First-principles data

We ran r2SCAN meta-GGA on Ta4GaC2 (Cmcm, No. 63) and found that its bulk modulus K is 250 GPa.
We ran r2SCAN meta-GGA on Er4CdS2 (Cmcm, No. 63) and found that its bulk modulus K is 80 GPa.
We ran r²SCAN+rVV10 on Cs2Sn2O3 (Pnma, No. 62) and found that its bulk modulus K is 17 GPa.
When In4Sb3Se (I-42m, No. 121) is calculated with r²SCAN+rVV10, the bulk modulus K is 42 GPa.